{"formula": "*BHBr2 → *BBr2 + *H over W(110)", "xc": "harmonic transition-state theory on rev-vdW-DF2", "remark": "this method missed its lab check on barriers", "log10(k_rev/s⁻¹) at 300 °C, per site at unit coverages": 8.5}
{"formula": "Mo(HBr)NBr2_ads → MoNBr2_ads + HBr_ads on Mo2N(001) (β phase, Mo/N surface termination)", "xc": "harmonic transition-state theory on rev-vdW-DF2", "remark": "this method missed its lab check on barriers; the saddle has no imaginary mode on a rigid slab", "log10(k_rev/s⁻¹) at 300 °C, per site at unit coverages": 11.5}
{"formula": "the reaction NiCl2* → NiCl* + Cl* on Ni-terminated δ-Ni2Si(100) (axes b < a < c) precovered with 22.9 Ni per nm²", "case": "1.05 nm² cell", "xc": "harmonic transition-state theory on r²SCAN+rVV10//rev-vdW-DF2", "remark": "the same calculation in rev-vdW-DF2 missed its lab check on clean surfaces' barriers; may include the slab's own magnetism; no saddle was found on the path", "log10(k_rev/s⁻¹) at 300 °C, per site at unit coverages": 12.3, "log10 of the reaction probability per incident gas molecule at 300 °C": 0.0}
{"formula": "the reaction Pt(cyclo[C(CH2)CHCHCHCH])* → Pt* + cyclo[C(CH2)CHCHCHCH]* on Pt(111)", "xc": "harmonic transition-state theory on r²SCAN+rVV10//rev-vdW-DF2", "remark": "the same calculation in rev-vdW-DF2 missed its lab check on barriers", "log10(k_rev/s⁻¹) at 300 °C, per site at unit coverages": 7.8}
{"formula": "cleavage of fluorine from surface-bound AlFI2, with AlI2 and F both staying adsorbed, on NiAl(100) terminated by aluminum", "xc": "harmonic transition-state theory on rev-vdW-DF2", "remark": "this method missed its lab check on barriers; an adsorbate has partly split", "log10(k_rev/s⁻¹) at 300 °C, per site at unit coverages": 7.5}
{"formula": "SiF4* ⟶ SiF3* + F* on a 10.1 nm⁻² Si-precovered, Si-terminated PtSi(011) surface (b < a < c)", "case": "A = 1.58 nm²", "xc": "harmonic transition-state theory on RPBE//rev-vdW-DF2", "log10(k_rev/s⁻¹) at 300 °C, per site at unit coverages": -2.7, "log10 of the reaction probability per incident gas molecule at 300 °C": -13.4}
{"formula": "reaction Ti(CH3)2Cp2* → Ti(cyclo[CCHCHCHCH])(CH3)2(Cp)* + H* on Si-terminated TiSi(210) (axes b < c < a)", "xc": "harmonic transition-state theory on optB88-vdW//rev-vdW-DF2", "remark": "the same calculation in rev-vdW-DF2 missed its lab check on barriers; an adsorbate's ring lies on the surface, and has nearly left its metal", "log10(k_rev/s⁻¹) at 300 °C, per site at unit coverages": -0.1}
{"formula": "transfer of one chlorine atom from NiCl2* to the surface, leaving NiCl*, on Ni/Si-terminated NiSi(111) with Si preadsorbed at an areal density of 2.6 nm⁻²", "case": "A = 1.16 nm²", "xc": "harmonic transition-state theory on optB88-vdW//rev-vdW-DF2", "remark": "the same calculation in rev-vdW-DF2 missed its lab check on clean surfaces' barriers", "log10(k_rev/s⁻¹) at 300 °C, per site at unit coverages": 5.4, "log10 of the reaction probability per incident gas molecule at 300 °C": 0.0}
{"formula": "the reaction SiBrI3* → SiBrI2* + I* on Si/Ti-terminated C54-TiSi2(131) (axes a < b < c)", "xc": "harmonic transition-state theory on optB88-vdW//rev-vdW-DF2", "remark": "the same calculation in rev-vdW-DF2 missed its lab check on barriers; it probably has a faster way to split; an earlier saddle may be higher; a reactant or product has no intact minimum; further bonds break past the saddle", "log10(k_rev/s⁻¹) at 300 °C, per site at unit coverages": 2.5}
{"formula": "the reaction Ru(acac)2(CO)2* → Ru(acac)(CO)2* + acac* on Ru(0001)", "case": "acac: acetylacetonate", "xc": "harmonic transition-state theory on rev-vdW-DF2", "remark": "this method missed its lab check on barriers; a ligand is bound by another atom than usual; DFT didn't follow the whole path", "log10(k_rev/s⁻¹) at 300 °C, per site at unit coverages": -7.0}
{"formula": "the reaction SiH4* → SiH3* + H* on Si-terminated MnP-type RhSi(011) (axes b < a < c) precovered with 12.6 Si per nm²", "case": "1.58 nm² cell", "xc": "harmonic transition-state theory on RPBE//rev-vdW-DF2", "remark": "the search may have missed a lower arrangement of the layer", "log10(k_rev/s⁻¹) at 300 °C, per site at unit coverages": 2.1, "log10 of the reaction probability per incident gas molecule at 300 °C": -7.4}
{"formula": "reaction Cu(CH3CH(CH2)CH3)* → Cu(CH3C(CH2)CH3)* + H* on Al/Cu-terminated θ-CuAl2(101)", "xc": "harmonic transition-state theory on r²SCAN+rVV10//rev-vdW-DF2", "remark": "the same calculation in rev-vdW-DF2 missed its lab check on barriers", "log10(k_rev/s⁻¹) at 300 °C, per site at unit coverages": 5.5}
{"formula": "O2* → 2 O* on MeCp-precovered Rh(211) (1.7 MeCp nm⁻²)", "case": "A = 1.78 nm²", "xc": "harmonic transition-state theory on r²SCAN+rVV10//rev-vdW-DF2", "remark": "the same calculation in rev-vdW-DF2 missed its lab check on clean surfaces' barriers; the layer has a lower arrangement that the search missed; counts from the reactant's rearranged layer; the top may be too high, as its layer is in a higher form than the reactant's; the slab's lower magnetic state isn't used", "log10(k_rev/s⁻¹) at 300 °C, per site at unit coverages": -11.0}
{"formula": "Ti(C6H6)2* dissociation into Ti(C6H6)* and C6H6* on the N/Ti-terminated TiN(100) surface", "xc": "harmonic transition-state theory on RPBE//rev-vdW-DF2", "remark": "the path may rise further; only an estimate, as no saddle converged", "log10(k_rev/s⁻¹) at 300 °C, per site at unit coverages": 0.3, "log10 of the reaction probability per incident gas molecule at 300 °C": -23.1}
{"formula": "surface reaction HCOOH* → HCO* + OH* on the (211) facet of Ir precovered with 1.6 acac nm⁻²", "case": "1.82 nm² cell, acac: acetylacetonate", "xc": "harmonic transition-state theory on optB88-vdW//rev-vdW-DF2", "remark": "the same calculation in rev-vdW-DF2 missed its lab check on clean surfaces' barriers; the layer has a lower arrangement that the search missed; counts from the reactant's rearranged layer; the top may be too high, as its layer is in a higher form than the reactant's; the search may have missed a lower arrangement of the layer", "log10(k_rev/s⁻¹) at 300 °C, per site at unit coverages": -1.2}
{"formula": "the reaction N2O* → N2* + O* on Mo(110) precovered with 10.7 CO per nm²", "case": "1.12 nm² cell", "xc": "harmonic transition-state theory on RPBE//rev-vdW-DF2", "remark": "the layer rearranges into a higher form than its reference, and a lower one may exist", "log10(k_rev/s⁻¹) at 300 °C, per site at unit coverages": -9.4}
{"formula": "SiH2I2* → SiHI2* + H* on the Si-terminated TaSi2(10-12) surface with 7.9 CH3O/nm² preadsorbed", "case": "A = 1.53 nm²", "xc": "harmonic transition-state theory on optB88-vdW//rev-vdW-DF2", "remark": "the same calculation in rev-vdW-DF2 missed its lab check on clean surfaces' barriers; the surface itself rearranges; the layer rearranges into a lower form than its reference; the layer has a lower arrangement that the search missed; counts from the reactant's rearranged layer; the top may be too high, as its layer is in a higher form than the reactant's; the search may have missed a lower arrangement of the layer; may include a further rebuilding of the surface", "log10(k_rev/s⁻¹) at 300 °C, per site at unit coverages": 0.9}
{"formula": "reaction SiH3CH3* → CH3* + SiH3* on Si-terminated tetragonal MoSi2(112) precovered with 3.6 (Cp) per nm²", "case": "A = 1.65 nm²", "xc": "harmonic transition-state theory on optB88-vdW//rev-vdW-DF2", "remark": "the same calculation in rev-vdW-DF2 missed its lab check on clean surfaces' barriers; the layer rearranges into a higher form than its reference, and a lower one may exist; the barrier may be too high, as the path starts above the reactants' lowest state; the search may have missed a lower arrangement of the layer", "log10(k_rev/s⁻¹) at 300 °C, per site at unit coverages": -8.8}
{"formula": "bond scission in SiHCl3* giving SiCl3* + H* on Si-terminated tetragonal WSi2(112) after adsorption of an additional 14.5 Si atoms nm⁻²", "case": "A = 1.24 nm²", "xc": "harmonic transition-state theory on rev-vdW-DF2", "remark": "this method missed its lab check on clean surfaces' barriers; the surface itself rearranges; the search may have missed a lower arrangement of the layer", "log10(k_rev/s⁻¹) at 300 °C, per site at unit coverages": -4.5}
{"formula": "the reaction SiH2Cl2* → SiH2Cl* + Cl* on Ru/Si-terminated CsCl-type RuSi(110) precovered with 2.1 tmm per nm²", "case": "0.97 nm² cell, tmm: trimethylenemethane", "xc": "harmonic transition-state theory on r²SCAN+rVV10//rev-vdW-DF2", "remark": "the same calculation in rev-vdW-DF2 missed its lab check on clean surfaces' barriers; the barrier may be far too high, as the path may not begin at the reactant's lowest pose", "log10(k_rev/s⁻¹) at 300 °C, per site at unit coverages": 1.6, "log10 of the probability of reaction per impinging gas molecule at 300 °C, provided the layer does not block it": 0.0}
{"formula": "the reaction Ni(NO)* → Ni* + NO* on Al-terminated Ni2Al3(10-11)", "xc": "harmonic transition-state theory on rev-vdW-DF2", "remark": "this method missed its lab check on barriers", "log10(k_rev/s⁻¹) at 300 °C, per site at unit coverages": 1.9}
{"formula": "Si2H6* + Cl* → SiH3SiH2* + HCl* on Co/Si-terminated CoSi(100) with 8.5 Cl/nm² precoverage", "case": "A = 1.17 nm²", "xc": "harmonic transition-state theory on rev-vdW-DF2", "remark": "this method missed its lab check on clean surfaces' barriers; the surface itself rearranges; the layer rearranges into a higher form than its reference, and a lower one may exist", "log10(k_rev/s⁻¹) at 300 °C, per site at unit coverages": 0.8}
{"formula": "decomposition of adsorbed Co(CO)2(NO) to adsorbed Co(CO)2 and adsorbed NO on the Co(0001) surface", "xc": "harmonic transition-state theory on RPBE//rev-vdW-DF2", "log10(k_rev/s⁻¹) at 300 °C, per site at unit coverages": 9.0}
{"formula": "Si3H8* dissociation into SiH3SiHSiH3* and H* on Si-terminated Mo3Si(110) with 7.4 preadsorbed Br atoms per nm²", "case": "A = 1.35 nm²", "xc": "harmonic transition-state theory on optB88-vdW//rev-vdW-DF2", "remark": "the same calculation in rev-vdW-DF2 missed its lab check on clean surfaces' barriers; the layer rearranges into a higher form than its reference, and a lower one may exist; the saddle has no imaginary mode on a rigid slab", "log10(k_rev/s⁻¹) at 300 °C, per site at unit coverages": 9.0}
{"formula": "AlH(CH3)2* → AlH(CH3)* + CH3* step on Al-terminated Al3Ti(110) already holding 3.6 N(CH3)2* per nm²", "case": "A = 1.4 nm²", "xc": "harmonic transition-state theory on RPBE//rev-vdW-DF2", "remark": "the layer rearranges into a higher form than its reference, and a lower one may exist; the saddle has no imaginary mode on a rigid slab", "log10(k_rev/s⁻¹) at 300 °C, per site at unit coverages": 6.9}
{"formula": "reaction Al(C2H5)* + H* → Al* + C2H6* on Al/Cu-terminated η2-CuAl(001) (axes b < c < a)", "xc": "harmonic transition-state theory on optB88-vdW//rev-vdW-DF2", "remark": "the same calculation in rev-vdW-DF2 missed its lab check on barriers", "log10(k_rev/s⁻¹) at 300 °C, per site at unit coverages": -0.2}
{"formula": "SiH3CH3(ads) → CH3(ads) + SiH3(ads) on NiSi2(111) (Si termination, Cl precoverage 9.5 nm⁻²)", "case": "A = 1.15 nm²", "xc": "harmonic transition-state theory on RPBE//rev-vdW-DF2", "remark": "the surface itself rearranges; the layer rearranges into a higher form than its reference, and a lower one may exist; the barrier may be too high, as the path starts above the reactants' lowest state", "log10(k_rev/s⁻¹) at 300 °C, per site at unit coverages": -1.9}
{"formula": "surface step Al(acac)(CH3)2* → Al(CH3)2* + acac* on the nickel (111) surface", "case": "acac: acetylacetonate", "xc": "harmonic transition-state theory on optB88-vdW//rev-vdW-DF2", "remark": "the same calculation in rev-vdW-DF2 missed its lab check on barriers; DFT didn't follow the whole path", "log10(k_rev/s⁻¹) at 300 °C, per site at unit coverages": 12.2, "log10 of the reaction probability per incident gas molecule at 300 °C": -2.3}
{"formula": "the reaction H2* → 2 H* on Si-terminated IrSi(011) (axes b < a < c) precovered with 15.3 Si per nm²", "case": "1.57 nm² cell", "xc": "harmonic transition-state theory on optB88-vdW//rev-vdW-DF2", "remark": "the same calculation in rev-vdW-DF2 missed its lab check on clean surfaces' barriers; the surface itself rearranges; the layer is metastable", "log10(k_rev/s⁻¹) at 300 °C, per site at unit coverages": -6.7}
{"formula": "reaction RhCp(CO)2* → Rh(cyclo[CCHCHCHCH])(CO)2* + H* on Al/Rh-terminated RhAl(110)", "xc": "harmonic transition-state theory on RPBE//rev-vdW-DF2", "remark": "an adsorbate's ring lies on the surface, and has nearly left its metal", "log10(k_rev/s⁻¹) at 300 °C, per site at unit coverages": 7.2}
{"formula": "the reaction Al(C2H5)(EtCp)* → Al(C2H5)* + (EtCp)* on Al/Ru-terminated RuAl(110)", "xc": "harmonic transition-state theory on RPBE//rev-vdW-DF2", "log10(k_rev/s⁻¹) at 300 °C, per site at unit coverages": 6.1}
{"formula": "step cyclo[C(CH3)(SiI3)CHCHCHCH]* → (MeCp)* + SiI3* on scandium/silicon-terminated ScSi(010) (axes c < a < b)", "xc": "harmonic transition-state theory on rev-vdW-DF2", "remark": "this method missed its lab check on barriers; it probably has a faster way to split; only an estimate, as no saddle converged; a reactant or product has no intact minimum", "log10(k_rev/s⁻¹) at 300 °C, per site at unit coverages": -17.3}